B6P5Sb (space group Cm)
functional: PET-OMAD-S (machine-learned potential)
Voigt–Reuss–Hill shear modulus: 115.2 GPa
Hill Young's modulus E_H: 274.7 GPa
Poisson's ratio (Voigt–Reuss–Hill average): 0.193
Vickers hardness (empirical model): 17.39 GPa
polycrystalline longitudinal elastic wave velocity v_l: 8.940 km s⁻¹
v_t (polycrystal): 5.516 km s⁻¹

CsRb2ReO4 (space group I-4)
functional: PBEsol
Voigt–Reuss–Hill shear modulus: 12.06 GPa
Hill Young's modulus E_H: 31.82 GPa
C11: 68.02 GPa
C12: 25.91 GPa
C13: 22.59 GPa
C33: 25.33 GPa

Ba2Ni2Pd2Sb3 (space group I-4m2), on the lattice of Ba2Pt2Pd2Sb3
functional: PET-OMat-S (machine-learned potential)
Voigt–Reuss–Hill shear modulus: 21.98 GPa
Hill Young's modulus E_H: 57.35 GPa
C11: 77.92 GPa
C12: 27.08 GPa
C13: 38.72 GPa
C33: 77.43 GPa

KAgMnCl6 (space group P312)
functional: PBEsol
Voigt–Reuss–Hill shear modulus: 4.71 GPa
Hill Young's modulus E_H: 12.85 GPa
C11: 33.22 GPa
C12: 22.93 GPa
C13: 10.27 GPa
C33: 13.40 GPa

LuCuNiGe2 (space group I-4m2)
functional: MACE-MPA-0 (machine-learned potential)
Voigt–Reuss–Hill shear modulus: 45.98 GPa
Hill Young's modulus E_H: 122.4 GPa
C11: 169.5 GPa
C12: 84.20 GPa
C13: 99.31 GPa
C33: 187.9 GPa

NbTa2W8 (space group C2/m)
functional: PET-MAD-S 1.6 (machine-learned potential)
Voigt–Reuss–Hill shear modulus: 102.0 GPa
Hill Young's modulus E_H: 262.7 GPa
Poisson's ratio (Voigt–Reuss–Hill average): 0.288
polycrystalline longitudinal elastic wave velocity v_l: 4.400 km s⁻¹
v_t (polycrystal): 2.403 km s⁻¹
Debye temperature from elastic constants: 313.7 K

Cs2TeO2F4 (space group I4/mmm)
functional: r2SCAN
Voigt–Reuss–Hill shear modulus: 5.68 GPa
Hill Young's modulus E_H: 15.37 GPa
Poisson's ratio (Voigt–Reuss–Hill average): 0.353
polycrystalline longitudinal elastic wave velocity v_l: 2.415 km s⁻¹
v_t (polycrystal): 1.151 km s⁻¹

Ti4InN3 (space group P6_3/mmc)
functional: PBEsol
Voigt–Reuss–Hill shear modulus: 141.1 GPa
Hill Young's modulus E_H: 343.7 GPa
C11: 403.8 GPa
C12: 103.4 GPa
C13: 115.7 GPa
C33: 354.1 GPa